First-principles data

1. Sc5Ti3N8 (R-3m): r2SCAN field gradient Vzz (Ti) 0.49 ×10²¹ V/m², field gradient's asymmetry (Ti) 0.44, quadrupole coupling size (Ti) 2.91 MHz, highest NQR line (Ti) 0.611 MHz